1. Ca4Rh3H12 [Im-3m]: r²SCAN with the coupling to phonons r2SCAN Sommerfeld coefficient 6.64 mJ/(mol K²)
2. Ti3Te [Pm-3m]: r²SCAN with the coupling to phonons r2SCAN Sommerfeld coefficient 27.64 mJ/(mol K²)
3. Pd2AgH2 [I4/mmm]: r²SCAN with the coupling to phonons r2SCAN Sommerfeld coefficient 2.39 mJ/(mol K²)
4. SrPtPb [Pnma]: r²SCAN with the coupling to phonons r2SCAN Sommerfeld coefficient 4.22 mJ/(mol K²)
5. MgIn2 [Cmmm]: r²SCAN with the coupling to phonons r2SCAN Sommerfeld coefficient 4.20 mJ/(mol K²)
6. Sc2BeAl [Fm-3m]: r²SCAN with the coupling to phonons r2SCAN Sommerfeld coefficient 6.20 mJ/(mol K²)
7. CaTi3N4 [R-3m]: r²SCAN with the coupling to phonons r2SCAN Sommerfeld coefficient 6.97 mJ/(mol K²)
8. SrRh3B2 [P6/mmm]: r²SCAN with the coupling to phonons r2SCAN Sommerfeld coefficient 3.39 mJ/(mol K²)
9. LiRh6SiP3 [P-6m2]: r²SCAN with the coupling to phonons r2SCAN Sommerfeld coefficient 14.42 mJ/(mol K²)
10. SrMg2Ga2 [I4/mmm]: r²SCAN with the coupling to phonons r2SCAN Sommerfeld coefficient 6.39 mJ/(mol K²)
11. MgPdH [P4/mmm]: r²SCAN with the coupling to phonons r2SCAN Sommerfeld coefficient 1.98 mJ/(mol K²)
12. Zr4Tc3Pt [Im-3m]: r²SCAN with the coupling to phonons r2SCAN Sommerfeld coefficient 9.97 mJ/(mol K²)
13. LaRu2In2B [P4/mmm]: r²SCAN with the coupling to phonons r2SCAN Sommerfeld coefficient 5.19 mJ/(mol K²)
14. SrAgAu4 [F-43m]: r²SCAN with the coupling to phonons r2SCAN Sommerfeld coefficient 5.44 mJ/(mol K²)
15. CaTi3Bi4 [Fmmm]: r²SCAN with the coupling to phonons r2SCAN Sommerfeld coefficient 7.87 mJ/(mol K²)
16. Lu2RuZn [P4/mmm]: r²SCAN with the coupling to phonons r2SCAN Sommerfeld coefficient 7.42 mJ/(mol K²)